Computed values

the ordered OsGe0.25Si0.75(11-20) surface (R-3m) was studied in r²SCAN (remark: on (11−20), next to Os), where its final-state energy for CH4 dissociation onto adjacent sites (r2SCAN) equals 0.59 eV.